We ran BEEF-vdW on the (110) face of L21 TiFe₂Si (8.0 Å thin film) and found that its work function is 4.6 eV.
When the (101) face of BaCo₂B₂ (I4/mmm, tetragonal) (13.7 Å thin film) is calculated with HSE12, the work function is 3.6 eV.
We ran r2SCAN on the (10-10) surface of PtAu (P63/mmc) (9.7 Å film) and found that its work function is 5.5 eV.
When a slab cut parallel to the (010) plane of AgInTiS₃ (film thickness ~8 Å, plane indexed on the ordered lattice, Hg replacing the outermost In atoms) is calculated with vdW-DF3-opt1, the work function is 5.2 eV.
When the (112̄0) face of Pt₂PdGe₄ (R3̄m, rhombohedral) (6.0 Å thin film) is calculated with MS-PBEl, the work function is 4.6 eV.
We ran HSE06 on the (112̄0) face of Nb₃WCN₃ (P3m1, trigonal) (5.9 Å thin film) and found that its work function is 4.2 eV.
When the (100) face of HfCoSi (P4/nmm, tetragonal) (9.2 Å thin film) is calculated with LDA, the work function is 4.0 eV.
When a slab cut parallel to the (110) plane of Pd₂Au₈Ag (film thickness ~8 Å, plane indexed on the ordered lattice, Cu replacing the outermost Au atoms) is calculated with HSE06, the work function is 4.8 eV.
We ran HSE06 on the (112̄0) face of ZnSn₂Bi (R3m, rhombohedral) (4.4 Å thin film) (remark: doubtful) and found that its work function is 4.2 eV.
We ran PBEsol on the (112̄0) face of Au₂Sb (P6₃/mmc, hexagonal) (8.3 Å thin film) and found that its work function is 4.7 eV.
We ran r²SCAN+rVV10 on the (100) surface of W4Mo (I4/m) (3.5 Å film) and found that its work function is 4.4 eV.
When the (100) face of LaCoSi₃ (I4mm, tetragonal) (8.3 Å thin film) is calculated with MVS, the work function is 3.9 eV.
When a slab cut parallel to the (110) plane of Zr₂NbAg (roughly 7 angstroms thick) is calculated with PBEsol, the work function is 4.2 eV.
When the (112̄0) face of Ti₄C₂SbP (P6̄m2, hexagonal) (7.9 Å thin film) is calculated with HSE06, the work function is 4.1 eV.
We ran PBEsol on the (11-20) surface of La2PtPd (R-3m) (6.3 Å film) and found that its work function is 3.1 eV.
When the (001) surface of AgCu3In (P-1) (18.2 Å film) is calculated with HSE06, the work function is 4.3 eV.
When the (11-20) surface of Hf3C2 (R-3m) (9.8 Å film) is calculated with r²SCAN+SOC, the work function is 3.3 eV.
We ran HISS on the (110) surface of Zr2Ni2GeSb (I-42d) (8.4 Å film) and found that its work function is 4.2 eV.
When the (100) surface of Ag5Cu3 (C2/m) (13.5 Å film) is calculated with r2SCAN, the work function is 4.3 eV.
When a (100) film of Ti2RuSi2 (about 9 Å thick (on the ordered crystal's own axes), with Hf for the outermost Ti) is calculated with HISS, the work function is 4.1 eV.
We ran vdW-DF2 on the (001) surface of NiV2S4 (C2/m) (15.6 Å film) and found that its work function is 5.6 eV.
We ran PBEsol on the (101̄0) face of WRh₃ (P6₃/mmc, hexagonal) (14.1 Å thin film) and found that its work function is 5.0 eV.
We ran HSE06 on the (110) face of GdHg (Pm3̄m, cubic) (10.4 Å thin film) and found that its work function is 3.5 eV.
When the (110) face of TiTa₂NbC₄ (P4mm, tetragonal) (11.0 Å thin film) is calculated with PBEsol, the work function is 3.7 eV.